DFT results

## baddeleyite-type HfO₂, substitutional Si on the Hf site, net spin moment: 0 μB for charge 0, 1 μB for charge -1, metastable defect configuration for charge 0
DD-r2SCAN results
remark: such values missed their lab check
relaxation energy (charge 0, from the geometry of charge -1): 2.15 eV

## alpha-quartz SiO₂ (space group P3₂21, No. 154), substitutional S on the O site, μ_tot(q = +2) = 0 μB, μ_tot(q = +1) = 1 μB
HSE06 results
remark: it has rearranged away from the named sites; the same atoms are lower as another defect; from an extrapolated curve; such values missed their lab check
relaxation energy (charge +2, from the geometry of charge +1): 1.86 eV

## beta-Si₃N₄ (space group P6₃/m, No. 176), substitutional Sn on the Si site, μ_tot(q = 0) = 0 μB, μ_tot(q = -1) = 1 μB
DD-r2SCAN results
remark: one charge is never the lowest (negative U); such values missed their lab check
relaxation energy (charge 0, from the geometry of charge -1): 1.78 eV
Huang Rhys factor (charge 0, from the geometry of charge -1): 64
effective phonon energy (charge 0, along the 0/-1 configuration coordinate): 25 meV
relaxation energy (charge -1, from the geometry of charge 0): 1.15 eV
Huang Rhys factor (charge -1, from the geometry of charge 0): 37
effective phonon energy (charge -1, along the 0/-1 configuration coordinate): 26 meV

## diamond cubic Si, defect pair of substitutional Ga and a lattice vacancy, μ_tot(q = +1) = 0 μB, μ_tot(q = 0) = 1 μB
HISS results
remark: such values missed their lab check
relaxation energy (charge +1, from the geometry of charge 0): 0.20 eV
Huang Rhys factor (charge +1, from the geometry of charge 0): 14
effective phonon energy (charge +1, along the +1/0 configuration coordinate): 15 meV
relaxation energy (charge 0, from the geometry of charge +1): 0.06 eV
Huang Rhys factor (charge 0, from the geometry of charge +1): 4.9
effective phonon energy (charge 0, along the +1/0 configuration coordinate): 12 meV